When Hf<sub>3</sub>AsP<sub>2</sub> in P6<sub>3</sub>/mmc is calculated with DFT (r2SCAN), the orbital-resolved DOS at E<sub>F</sub> for Hf 5d (eV⁻¹ per Hf atom) is 0.61, the orbital-resolved DOS at E<sub>F</sub> for As 4s (eV⁻¹ per As atom) is 0.008, the orbital-resolved DOS at E<sub>F</sub> for As 4p (eV⁻¹ per As atom) is 0.11 and the orbital-resolved DOS at E<sub>F</sub> for P 3p (eV⁻¹ per P atom) is 0.13.
When PuH<sub>2</sub>I<sub>3</sub> in P-1 is calculated with r2SCAN+rVV10, the VBM offset between the two spin channels is 0.77 eV and the conduction band edge splitting ΔE<sub>c</sub> between spin channels is 1.62 eV.
When Ga<sub>5</sub>RhCa in P4/mmm is calculated with DFT (r2SCAN), the cell volume per atom is 18.2 Å³ per atom.
When AlGaS<sub>3</sub> in P2<sub>1</sub>/m is calculated with r2SCAN + SOC, the VB spin splitting is 0.00 meV, the spin-splitting coefficient α<sub>VB</sub> is 0.00 eV Å, the SOC-induced conduction-band spin splitting is 0.00 meV and the spin-splitting parameter α of the conduction band is 0.00 eV Å.
We ran DFT (r2SCAN) on In<sub>2</sub>ZnLa<sub>8</sub> in C2/m (remark: metallic, and in good metals electrons carry most of the heat) and found that its K/μ is 2.86, its longitudinal acoustic velocity is 2.80 km s⁻¹, its S-wave velocity V<sub>S</sub> is 1.37 km s⁻¹, its average sound velocity is 1.54 km s⁻¹, its Debye temperature is 143 K and its minimum lattice thermal conductivity κ<sub>min</sub> is 0.30 W/mK.
When SnGa<sub>3</sub>Au<sub>4</sub>La<sub>2</sub> in P-4m2 is calculated with DFT (r2SCAN) (remark: metallic, and in good metals electrons carry most of the heat), the K/μ is 3.00, the longitudinal acoustic velocity is 3.62 km s⁻¹, the S-wave velocity V<sub>S</sub> is 1.74 km s⁻¹, the average sound velocity is 1.95 km s⁻¹, the Debye temperature is 209 K and the minimum lattice thermal conductivity κ<sub>min</sub> is 0.51 W/mK.
When Sn<sub>4</sub>Cu<sub>2</sub>NbTi in P4mm is calculated with DFT (r2SCAN), the Sn 5s orbital occupancy per atom is 1.4, the DOS-weighted average of E − E<sub>F</sub> over occupied Sn 5s states is -7.92 eV, the Sn 5p orbital occupancy per atom is 2.9 and the DOS-weighted average of E − E<sub>F</sub> over occupied Sn 5p states is -3.56 eV.
When orthorhombic CuSrO<sub>2</sub> is calculated with DFT (r2SCAN), the modulus of the copper nuclear quadrupole coupling e²Qq/h is 12.6 MHz and the highest Cu NQR frequency is 6.86 MHz.